Cl at the O position (Cl_O) in Ba2Mn2As2O (space group C2/m, monoclinic) (substitution level 1/4) was studied in LDA+U, where its computed widest gap in the density of states around E_F equals 1.005 eV and its computed energy separation between the highest filled and lowest empty states equals 0.000 eV.

N at the S position (N_S) (4-fold site) in MgTa2S4 (space group Imm2, orthorhombic) (substitution level 1/20) was studied in r2SCAN meta-GGA, where its computed widest gap in the density of states around E_F equals 0.284 eV and its computed energy separation between the highest filled and lowest empty states equals 0.000 eV.

Lu at the Pb position (Lu_Pb) in scrutinyite (lead dioxide) (substitution level 1/16) was studied in r2SCANh, where its computed widest gap in the density of states around E_F equals 0.641 eV, its computed energy separation between the highest filled and lowest empty states equals 0.641 eV, its net spin magnetization integrated over the cell equals 1 μ_B and its largest atomic spin magnetic moment equals 0.488 μ_B. Measurements on undoped PbO2 (β, P42/mnm) find an optical gap of 1.7 eV.

Rb2Li2ZrTe4 (space group C2, monoclinic) was studied in r2SCAN meta-GGA, where its computed widest gap in the density of states around E_F equals 1.937 eV and its computed energy separation between the highest filled and lowest empty states equals 1.937 eV.

Within HSE06 hybrid DFT, Br at the Mg position (Br_Mg) in α-magnesium sesquicarbide (substitution level 1/16) is found to have a computed widest gap in the density of states around E_F of 1.232 eV, a computed energy separation between the highest filled and lowest empty states of 0.683 eV, a net spin magnetization integrated over the cell of 1 μ_B and a largest atomic spin magnetic moment of 0.156 μ_B.

Within DFT (PBEsol), silver thioarsenate (space group Pmn21, orthorhombic) (remark: doubtful) is found to have a computed widest gap in the density of states around E_F of 0.827 eV.

Pb at the Al position (Pb_Al) (site 2 of 3) in Al3B2P5 (space group R3m, rhombohedral) (substitution level 1/9) was studied in DFT-LDA, where its computed widest gap in the density of states around E_F equals 0.562 eV and its computed energy separation between the highest filled and lowest empty states equals 0.000 eV.

Within r2SCAN0, a neutral Sb vacancy (site 1 of 3) in ScSb3Se6 (space group Cm) (30-atom cell) is found to have a computed widest gap in the density of states around E_F of 0.748 eV.